{"formula": "CsPt4CdB2", "sg": "I-42m", "xc": "r2SCAN", "net moment [μB per atom]": 0.00}
{"formula": "Zr2PS2", "sg": "R-3m", "xc": "r²SCAN+rVV10", "shear modulus [GPa]": 32, "Young's modulus [GPa]": 79}
{"formula": "Na3C2As", "sg": "P3m1", "xc": "r2SCAN", "density [g/cm³]": 2.49, "energy above competing phases [meV/atom]": 64, "cohesive energy [eV/atom]": 3.86, "states at Fermi level [per eV per atom]": 0.20}
{"formula": "Ag3Sb", "sg": "P63/mmc", "xc": "PBEsol", "bulk modulus [GPa]": 100}
{"formula": "ordered Hf1.5Ti0.5Te", "sg": "P4mm", "xc": "r²SCAN+D4", "density [g/cm³]": 9.65, "states at Fermi level [per eV per atom]": 0.536}
{"formula": "HfSn2O4", "sg": "P42/mbc", "xc": "r2SCAN", "calculated band gap [eV]": 2.22}
{"formula": "W24Mo3TcGeAs", "sg": "P4mm", "xc": "r2SCAN", "energy of formation [eV per atom]": 0.00}
{"formula": "ThCu2Si2", "sg": "I4/mmm", "xc": "r2SCAN", "density [g/cm³]": 8.35, "energy above competing phases [meV/atom]": -77, "cohesive energy [eV/atom]": 5.21, "states at Fermi level [per eV per atom]": 0.27}